Simulation summary

| Formula | System | Method | Remark | Result |
|---|---|---|---|---|
| surface of dried amorphous SiO2, with exposed Si atoms under strain and 1.4 free OH per square nanometre | surface O atom (bonded to H and Si; donating an H bond to O; 1.9 Å below the adsorbate-free surface's top heavy atom) beside reacted iPrOH (split into C3H7O (on Si) and H (on O)), surface concentration Γ = 0.69 nm⁻² | r²SCAN+rVV10 | one small patch, and a learned potential made the glass; the surface is metastable, as it has a lower form; other products may be lower | bond length O-H 0.97 Å; bond length O-Si 1.61 Å; hydrogen-bond length from H to its acceptor (donated to O) 1.82 Å |
| hydroxylated α-Al2O3(0001), with 15.3 bridging OH per nm² | surface O atom (bonded to H and 2 Al, and to Ga of the adsorbate; donating 2 H bonds to O; level with the adsorbate-free surface's top heavy atom) beside intact adsorbed GaF3, coverage 0.73 per nm² | r²SCAN+rVV10 | - | bond length O-H 0.99 Å; shortest bond length O-Al 1.91 Å; longest bond length O-Al 2.12 Å; bond length O-Ga (to the adsorbate) 1.88 Å; shortest hydrogen-bond length from H to its acceptor (donated to O) 1.97 Å |
| OH-terminated m-HfO2(001) (7.6 bridging OH nm⁻²) | surface O atom (bonded to H and 2 Hf, and to Hf of the adsorbate; 0.1 Å above the adsorbate-free surface's top heavy atom) beside the adsorbed product of the step O-H* + HfCl4 → O-HfCl3* + HCl, surface concentration Γ = 0.95 nm⁻² | r²SCAN+rVV10 | the product may have lower forms | bond length O-H 0.97 Å; shortest bond length O-Hf 2.21 Å; longest bond length O-Hf 2.37 Å; bond length O-Hf (to the adsorbate) 2.14 Å |